DFT results

NiSiP in No. 216 by r2SCAN meta-GGA => density 4.782 g/cm³, mean distance to the nearest neighbour 2.368 Å, lattice constant a 5.469 Å, mean distance from the Si site to its 4 nearest neighbours 2.368 Å
NbRu₂ in No. 194 by r2SCAN meta-GGA => density 10.94 g/cm³, mean distance to the nearest neighbour 2.676 Å, lattice constant a 2.776 Å, lattice constant c 13.42 Å, mean distance from the Nb site to its 12 nearest neighbours 2.796 Å